Simulation summary

r²SCAN+rVV10//rev-vdW-DF2 run on elementary step MoBr2* → MoBr* + Br* on the Si termination of tetragonal MoSi2(112) at 12.1 nm⁻² O precoverage, cell cross-section 1.24 nm^2 (remark: this method puts whole depositions too far uphill; the surface itself rearranges; a bond is so stretched that an adsorbate may be little more than its pieces; the layer rearranges into a higher form than its reference, and a lower one may exist; the layer has a lower arrangement that the search missed; may include a further rebuilding of the surface) finished: reaction energy relative to isolated adsorbed species, without coadsorbate interactions = -0.74 eV
PBEsol run on La-substituted polar orthorhombic HfO2 with La on 6.25% of cation sites and 1.56% of the O sites vacant to compensate it, film constrained in plane to the (001) net of the polar phase, biaxially strained by -3%, own lowest-energy orientation, alloy modeled by one Hf30La2O63 SQS (remark: not checked against measurements) finished: calculated E_gap (counting any defect levels) = 3.6 eV
r²SCAN+rVV10 run on (Zn, Zr) co-doped layered hexagonal GaN with 8.33% Zn and 8.33% Zr on the cation sites, layers held flat, +2% biaxial strain relative to the wurtzite phase's (0001) plane, one Ga40Zn4Zr4N48 SQS cell (remark: not checked against measurements) finished: energy difference from the wurtzite film, E − E_film(wurtzite) = 356.5 meV per formula unit
r2SCAN run on W (Im-3m), ordered alloy with Se on 1 of 16 W sites, neutral W15Se cell of symmetry Pm-3m, in tension along [100], other stresses relaxed finished: d(W–W) (most elongated W–W bond, tensile strain ε = 0%) = 3.175 angstrom, d(W–W) (most elongated W–W bond, tensile strain ε = 1%) = 3.209 angstrom, d(W–W) (most elongated W–W bond, tensile strain ε = 2.5%) = 3.260 angstrom, d(W–W) (most elongated W–W bond, tensile strain ε = 5%) = 3.346 angstrom, d(W–W) (most elongated W–W bond, tensile strain ε = 7.5%) = 3.432 angstrom, d(W–W) (most elongated W–W bond, tensile strain ε = 10%) = 3.521 angstrom